Computed values

| crystal | system | theory | new Br–Zn bond length in the product [Å] |
|---|---|---|---|
| (110) ZnF2 | ligand transfer F* + HBr → Br* + HF, which hands Br to a top Zn atom (originally bonded to 5 F), surface area of 1.65 nm² per cell | r2SCAN+rVV10 | 2.65 |